Calculated properties

According to harmonic transition-state theory on RPBE//rev-vdW-DF2, the reaction cyclo[CH2CHCHCHCHCHCHCH]* → cyclo[CCHCH2CHCHCHCHCH]* + H* on Rh(100) has a log10 of the rate constant of the forward reaction in s⁻¹ at 200 °C of 5.8, a log10 of the rate constant of the forward reaction in s⁻¹ at 300 °C of 7.1, a log10 of the rate constant of the forward reaction in s⁻¹ at 400 °C of 8.0 and a log10(k$_{rev}$/s⁻¹) at 300 °C, per site at unit coverages of 8.9.

According to harmonic transition-state theory on optB88-vdW//rev-vdW-DF2, the reaction Ir(EtCp)(chd)* + O* → Ir(EtCp)* + cyclo[CH(O)CHCH2CH2CHCH]* on Ir(111) precovered with 5.0 O per nm² (1.61 nm² cell, chd: 1,3-cyclohexadiene) (remark: the same calculation in rev-vdW-DF2 missed its lab check on clean surfaces' barriers; an adsorbed state may be short-lived; the barrier may be too high, as the path starts above the reactants' lowest state; a lower path, on which other bonds change too, may exist; the barrier may be too low, as DFT didn't follow the whole path; the path may rise further; only an estimate, as no saddle converged; may be too fast, as any rise to the separated fragments isn't counted) has a lg(k$_{f}$/s⁻¹) at 200 °C, site-normalised, unit coverages of -11.9, a lg(k$_{f}$/s⁻¹) at 300 °C, site-normalised, unit coverages of -7.5 and a lg(k$_{f}$/s⁻¹) at 400 °C, site-normalised, unit coverages of -4.4.

At the harmonic transition-state theory on r²SCAN+rVV10//rev-vdW-DF2 level, the reaction Ru(Me-amd)2(CO)2* → Ru(CH3NC(CH3)NCH2)(Me-amd)(CO)2* + H* on Ru(0001) precovered with 1.3 Me-amd per nm² (1.59 nm² cell, Me-amd: N,N'-dimethylacetamidinate) (remark: the same calculation in rev-vdW-DF2 missed its lab check on clean surfaces' barriers; the search may have missed a lower arrangement of the layer; may be too fast, as any rise to the separated fragments isn't counted) shows a log10 of the rate constant of the forward reaction in s⁻¹ at 200 °C of 9.2, a log10 of the rate constant of the forward reaction in s⁻¹ at 300 °C of 9.9, a log10 of the rate constant of the forward reaction in s⁻¹ at 400 °C of 10.3 and a log10 of the reactive uptake coefficient at 300 °C, excluding site blocking by the layer of 0.0.

At the harmonic transition-state theory on rev-vdW-DF2 level, the reaction MoCp(NO)* → Mo(Cp)* + NO* on Mo(111) (remark: this method missed its lab check on barriers; only an estimate, as no saddle converged) shows a log10 of the rate constant of the forward reaction in s⁻¹ at 200 °C of 10.3, a log10 of the rate constant of the forward reaction in s⁻¹ at 300 °C of 10.6 and a log10 of the rate constant of the forward reaction in s⁻¹ at 400 °C of 10.8.